slab model of the monoclinic HfO₂ (1̄11) surface (P21/c, free-standing, 5 cation layers), in-plane cell optimized, areas taken as A0 (as cut), no surface passivation; r2SCAN+rVV10 (remark: not checked against measurements); cation layer 1 effective coordination number (layers numbered from the surface, mean of top and bottom): 5.9; cation layer 2 effective coordination number (layers numbered from the surface, mean of top and bottom): 6.8; cation layer 3 effective coordination number (layers numbered from the surface, mean of top and bottom): 6.8
slab model of the monoclinic ZrO₂ (100) surface (P21/c, free-standing, 6 cation layers), 2×1 in-plane supercell, unpassivated; r2SCAN+rVV10 (remark: not checked against measurements); cation layer 1 effective coordination number (layers numbered from the surface, mean of top and bottom): 5.2; cation layer 2 effective coordination number (layers numbered from the surface, mean of top and bottom): 6.7; cation layer 3 effective coordination number (layers numbered from the surface, mean of top and bottom): 6.7